DFT results

reaction Rh(acac)(CO)* → Rh(acac)* + CO* on Rh(211), acac: acetylacetonate / r²SCAN+rVV10//rev-vdW-DF2 (remark: the same calculation in rev-vdW-DF2 missed its lab check; the slab's lower magnetic state isn't used) / E_TS − E_IS, with the adsorbed reactant as initial state: 0.31 eV
SiCl3CH3(a) → SiCl2CH3(a) + Cl(a) on the Mo(110) facet / optB88-vdW//rev-vdW-DF2 (remark: the same calculation in rev-vdW-DF2 missed its lab check; the saddle is mainly another motion than the bond's breaking) / E_TS − E_IS, with the adsorbed reactant as initial state: 0.29 eV / apparent activation energy relative to the gas-phase reactant: -0.47 eV
reaction Pt(CH3)2* → Pt(CH3)* + CH3* on Si-terminated PtSi(011) (axes b < a < c) / rev-vdW-DF2 (remark: this method missed its lab check; a pose with a barely broken bond is lower; the barrier may be too low, as DFT didn't follow the whole path; an earlier saddle may be higher) / E_TS − E_IS, with the adsorbed reactant as initial state: 0.00 eV
NH* + * → H* + N* on Ru(0001), with * a surface site / r²SCAN+rVV10//rev-vdW-DF2 (remark: the same calculation in rev-vdW-DF2 missed its lab check) / E_TS − E_IS, with the adsorbed reactant as initial state: 1.10 eV
SiH3CH3* → CH3* + SiH3* on the Sc/Si-terminated ScSi(010) surface (lattice parameters c < a < b) / RPBE//rev-vdW-DF2 / E_TS − E_IS, with the adsorbed reactant as initial state: 0.61 eV / apparent activation energy relative to the gas-phase reactant: 0.14 eV
reaction CHNH2* → NH2* + CH* on Mo/Si-terminated tetragonal MoSi2(110) / rev-vdW-DF2 (remark: this method missed its lab check) / E_TS − E_IS, with the adsorbed reactant as initial state: 0.51 eV
reaction CH3NCH* → CH3N* + CH* on Si/Ti-terminated C54-TiSi2(131) (axes a < b < c) / rev-vdW-DF2 (remark: this method missed its lab check; the surface itself rearranges) / E_TS − E_IS, with the adsorbed reactant as initial state: 1.20 eV
the reaction NHNH* → 2 NH* on N/Ti-terminated TiN(100) / RPBE//rev-vdW-DF2 / E_TS − E_IS, with the adsorbed reactant as initial state: 1.49 eV / apparent activation energy relative to the gas-phase reactant: 0.17 eV
reaction Ti(N(CH3)2)3(Cp)* → Ti(cyclo[CCHCHCHCH])(N(CH3)2)3* + H* on Al-terminated Al3Ti(110) / optB88-vdW//rev-vdW-DF2 (remark: the same calculation in rev-vdW-DF2 missed its lab check) / E_TS − E_IS, with the adsorbed reactant as initial state: 1.18 eV / apparent activation energy relative to the gas-phase reactant: -0.06 eV
Al(C2H5)3Cl(a) → Al(C2H5)2Cl(a) + C2H5(a), NiAl(110), Al/Ni termination / rev-vdW-DF2 (remark: this method missed its lab check) / E_TS − E_IS, with the adsorbed reactant as initial state: 0.44 eV
AlH3(N(CH3)3)* → AlH2(N(CH3)3)* + H* on Ir(111) / RPBE//rev-vdW-DF2 (remark: it probably has a faster way to split) / E_TS − E_IS, with the adsorbed reactant as initial state: 0.12 eV / apparent activation energy relative to the gas-phase reactant: -3.21 eV
the reaction HN(CH3)2* → CH3NHCH2* + H* on Ni-terminated δ-Ni2Si(100) (axes b < a < c) / rev-vdW-DF2 (remark: this method missed its lab check) / E_TS − E_IS, with the adsorbed reactant as initial state: 1.01 eV / apparent activation energy relative to the gas-phase reactant: -0.51 eV
the reaction CH3CHCH* → CH2CHCH* + H* on Ni/Si-terminated NiSi(111) / rev-vdW-DF2 (remark: this method missed its lab check) / E_TS − E_IS, with the adsorbed reactant as initial state: 1.48 eV
reaction Al(dmap)* → Al* + dmap* on Al-terminated θ-CuAl2(001), dmap: 1-dimethylamino-2-propoxide / RPBE//rev-vdW-DF2 (remark: DFT didn't follow the whole path) / E_TS − E_IS, with the adsorbed reactant as initial state: 1.12 eV
MoCl5(ads) → MoCl4(ads) + Cl(ads) on Mo3Si(110) (Si termination, I precoverage 5.2 nm⁻²), supercell area of 1.35 nm² / rev-vdW-DF2 (remark: this method missed its lab check on clean surfaces' barriers; an adsorbed state may be short-lived) / E_TS − E_IS, with the adsorbed reactant as initial state: 0.42 eV
the reaction CHCHCCHCH* → CHCHC* + C2H2* on Si-terminated NiSi2(111) / RPBE//rev-vdW-DF2 / E_TS − E_IS, with the adsorbed reactant as initial state: 1.78 eV
CCCCC(ads) → CCCC(ads) + C(ads) on mixed-terminated (Al/Ir) IrAl(110) / optB88-vdW//rev-vdW-DF2 (remark: the same calculation in rev-vdW-DF2 missed its lab check) / E_TS − E_IS, with the adsorbed reactant as initial state: 2.01 eV
CH2CNHCH(a) → CH2CNHC(a) + H(a) on the Co(0001) facet / optB88-vdW//rev-vdW-DF2 (remark: the same calculation in rev-vdW-DF2 missed its lab check) / E_TS − E_IS, with the adsorbed reactant as initial state: 0.63 eV
SiCl3I_ads → SiCl3_ads + I_ads on silicon-terminated TaSi2(10-12) / RPBE//rev-vdW-DF2 (remark: the reactant is unbound in this method, so this means little) / E_TS − E_IS, with the adsorbed reactant as initial state: 0.43 eV
the reaction CH3NCH2* → CH3NCH* + H* on Al/Co-terminated CoAl(110) / r²SCAN+rVV10//rev-vdW-DF2 (remark: the same calculation in rev-vdW-DF2 missed its lab check; the slab's lower magnetic state isn't used) / E_TS − E_IS, with the adsorbed reactant as initial state: 0.05 eV / apparent activation energy relative to the gas-phase reactant: -2.31 eV
the reaction Rh(CH3CH(CH2)CH3)F3* → RhF3* + CH3CH(CH2)CH3* on Al/Rh-terminated RhAl(110) / optB88-vdW//rev-vdW-DF2 (remark: the same calculation in rev-vdW-DF2 missed its lab check; an earlier saddle may be higher; the top lies below the separated reactants or products) / E_TS − E_IS, with the adsorbed reactant as initial state: 1.18 eV
reaction cyclo[CH2CH2CH2CHCH]* → cyclo[CH2CH2CHCHCH]* + H* on N-terminated ε-TaN(10-11) / r²SCAN+rVV10//rev-vdW-DF2 (remark: the same calculation in rev-vdW-DF2 missed its lab check) / E_TS − E_IS, with the adsorbed reactant as initial state: 0.73 eV / apparent activation energy relative to the gas-phase reactant: -1.61 eV
C2H4* ⟶ CH2CH* + H* at the Si-terminated (011) facet of IrSi (lattice constants b < a < c) / RPBE//rev-vdW-DF2 / E_TS − E_IS, with the adsorbed reactant as initial state: 0.77 eV / apparent activation energy relative to the gas-phase reactant: 0.30 eV
SiCl3(a) → SiCl2(a) + Cl(a) on CoSi(100)-Co/Si / r²SCAN+rVV10//rev-vdW-DF2 (remark: the same calculation in rev-vdW-DF2 missed its lab check; the slab's lower magnetic state isn't used) / E_TS − E_IS, with the adsorbed reactant as initial state: 0.09 eV